First-principles data

hexagonal HfNb₄O₈ (P6₃/mmc, no. 194) was studied in HSE06, where its static permittivity equals 14.5.
GaAl3P2S3 (P21) was studied in r²SCANh, where its static permittivity equals 8.1.
Within r²SCAN, triclinic SrHf₁₅O₃₁ (P1, no. 1) is found to have a static permittivity of 18.4.
monoclinic BeAl₂HfN₄ (Pc, no. 7) was studied in r²SCAN, where its static permittivity equals 11.5.
Sr2RhVO6 (I4/m) was studied in r²SCAN+U, where its static permittivity equals 53.0.
Within HSEsol, orthorhombic CsHgScSeS₂ (Cmcm, no. 63) is found to have a static permittivity of 18.3.
Within r²SCAN, trigonal WO₃ (P31m, no. 157) is found to have a static permittivity of 25.6. Experiment gives WO3 (P21/c) a static permittivity of 300.
tetragonal LiBe₂GaO₄ (I4̄2m, no. 121) was studied in r²SCAN, where its static permittivity equals 7.3.